Computed values

vdW-DF-cx predicts that a neutral Bi vacancy in Au3InSbBi in P21/m (24-atom cell) has a N(E) within ~0.4 eV of E_F of 0.411 states/eV per atom.
HSE06 predicts that hexagonal Ca5Mg in P-6m2, No. 187 has a N(E) within ~0.4 eV of E_F of 0.921 states/eV per atom.
r²SCAN gives Hf4C2AsS in P-6m2 a N(E) within ~0.4 eV of E_F of 0.326 states/eV per atom.
rev-vdW-DF2 predicts that SrNiGe3 in I4mm has a N(E) within ~0.4 eV of E_F of 0.337 states/eV per atom.
MS-PBEl gives trigonal Ta3NbW2C3 in P3m1, No. 156 a N(E) within ~0.4 eV of E_F of 0.355 states/eV per atom.
r²SCAN gives a neutral tantalum-on-titanium antisite defect in cubic TiTaMoRu in F-43m, No. 216 (32-atom supercell) a N(E) within ~0.4 eV of E_F of 0.619 states/eV per atom.
LDA predicts that NbVMo6 in Amm2 has a N(E) within ~0.4 eV of E_F of 0.554 states/eV per atom.
AM05 predicts that Sr substituting for Ba (6-fold site) in Ba8AuN2 in C2/m (6.25% Sr) has a N(E) within ~0.4 eV of E_F of 0.581 states/eV per atom.
PBEsol gives tetragonal MgRh4ZnGa2 in P4/mmm, No. 123 a N(E) within ~0.4 eV of E_F of 0.311 states/eV per atom.
HSE06 predicts that a substitutional lithium impurity at the palladium site in orthorhombic PdAl2 in Pnma, No. 62 (1 of 8 replaced) has a N(E) within ~0.4 eV of E_F of 0.198 states/eV per atom.
PBEsol gives a neutral Zr vacancy in ZrFeZn4 in F-43m (24-atom cell) a N(E) within ~0.4 eV of E_F of 0.464 states/eV per atom, an electron spin polarization in an energy window around E_F of -72.21 %, a total magnetic moment per cell of 3.999 Bohr magnetons and a max. atomic spin moment m_s of 1.698 Bohr magnetons.
PBEsol predicts that orthorhombic ScTiNi in Pnma, No. 62 has a N(E) within ~0.4 eV of E_F of 0.865 states/eV per atom, a Hill-averaged shear modulus G_H of 40.29 GPa, a VRH Young's modulus of 108.2 GPa, a Poisson's ratio (Voigt–Reuss–Hill average) of 0.342, a longitudinal wave speed c_L in a polycrystal of 5.716 km s⁻¹ and a v_t (polycrystal) of 2.798 km s⁻¹.
r²SCAN gives a substitutional tin impurity at the gallium site in niobium gallium carbide MAX phase in P6_3/mmc, No. 194 (1 of 8 replaced) a N(E) within ~0.4 eV of E_F of 0.399 states/eV per atom.
r²SCAN gives a neutral hafnium vacancy (next to 4 Au, 6 Hf and 3 Zn) in orthorhombic Hf4AuZn3 in Pmm2, No. 25 (32-atom supercell) a N(E) within ~0.4 eV of E_F of 0.795 states/eV per atom.
r²SCAN predicts that a substitutional iron impurity at the scandium site in trigonal discandium carbide in P-3m1, No. 164 (1 of 18 replaced) (remark: doubtful: the cells may be in different spin or electronic states, so their differences needn't come from the stated change) has a N(E) within ~0.4 eV of E_F of 0.537 states/eV per atom.
r²SCAN predicts that orthorhombic molybdenum mononitride in Cmcm, No. 63 has a N(E) within ~0.4 eV of E_F of 0.374 states/eV per atom.
PBEsol gives a substitutional lithium impurity at the magnesium site (4-fold site) in beta′-Mg9Si5 (1 of 18 replaced) a N(E) within ~0.4 eV of E_F of 0.210 states/eV per atom.
BEEF-vdW gives a substitutional copper impurity at the manganese site in tetragonal Ta2MnFe in P4/mmm, No. 123 (1 of 8 replaced) a N(E) within ~0.4 eV of E_F of 0.669 states/eV per atom, an electron spin polarization in an energy window around E_F of 41.23 %, a total magnetic moment per cell of 6.35 Bohr magnetons and a max. atomic spin moment m_s of 1.132 Bohr magnetons.
HSE03 gives a neutral hydrogen interstitial in tetragonal MgLaPdSi2 in I-4m2, No. 119 (25-atom supercell) a N(E) within ~0.4 eV of E_F of 0.206 states/eV per atom.
r²SCAN gives orthorhombic V2Co3Pt in Cmmm, No. 65 a N(E) within ~0.4 eV of E_F of 0.999 states/eV per atom.
r²SCAN predicts that tetragonal CdZrBi in P4/nmm, No. 129 has a N(E) within ~0.4 eV of E_F of 0.463 states/eV per atom.
PBEsol gives Zr substituting for Nb in TaNb2W4Mo in Pmmm (1 in 8) a N(E) within ~0.4 eV of E_F of 0.557 states/eV per atom.
rev-vdW-DF2 gives monoclinic NbW3Se5Te3 in Cm, No. 8 a N(E) within ~0.4 eV of E_F of 0.443 states/eV per atom.
HSE06 predicts that a substitutional silver impurity at the palladium site in tetragonal CaPd2Zn2 in P4/mbm, No. 127 (1 of 12 replaced) has a N(E) within ~0.4 eV of E_F of 0.293 states/eV per atom.
LDA (VWN) gives hexagonal MgYZn4 in P6/mmm, No. 191 a N(E) within ~0.4 eV of E_F of 0.488 states/eV per atom.
LDA predicts that monoclinic Fe3Al4 in C2/m, No. 12 has a N(E) within ~0.4 eV of E_F of 0.741 states/eV per atom, an electron spin polarization in an energy window around E_F of -31.78 % and a max. atomic spin moment m_s of 1.715 Bohr magnetons.
HSE06 predicts that a substitutional aluminum impurity at the gallium site (site 2 of 3) in orthorhombic Y2Pt3PdGa4 in C222, No. 21 (1 of 12 replaced) has a N(E) within ~0.4 eV of E_F of 0.423 states/eV per atom.
r²SCAN predicts that a neutral tin-on-carbon antisite defect in orthorhombic Ti3SnC in Cmcm, No. 63 (30-atom supercell) (remark: doubtful: the average over energy may be far from the value at the Fermi level itself, and can even change the other way) has a N(E) within ~0.4 eV of E_F of 0.644 states/eV per atom.
LDA gives a neutral Ca vacancy in CaMg6La in P-6m2 (48-atom cell) a N(E) within ~0.4 eV of E_F of 0.680 states/eV per atom.
LAK predicts that hexagonal Ta2Ti in P6_3/mmc, No. 194 has a N(E) within ~0.4 eV of E_F of 1.058 states/eV per atom.
LDA gives a substitutional tin impurity at the indium site in trigonal Hf3Rh2In3 in P31m, No. 157 (1 of 18 replaced) a N(E) within ~0.4 eV of E_F of 0.465 states/eV per atom.
r²SCAN predicts that tetragonal FePtNi in P4mm, No. 99 has a N(E) within ~0.4 eV of E_F of 0.869 states/eV per atom, an electron spin polarization in an energy window around E_F of -60.51 % and a max. atomic spin moment m_s of 3.139 Bohr magnetons.